Computed values

Formula	Case	Functional	Remark	Thermodynamically stable charge state for all Fermi levels in the gap of amorphous In3GaZn2O8 [e]
Ga_Al defect near the interface between amorphous Al2O3 and the amorphous In3GaZn2O8 beneath it	1.2 Å into the amorphous Al2O3 from interface 2, at a site bonded to 4 O	TASK	one site in one model; shallow levels aren't counted	0.00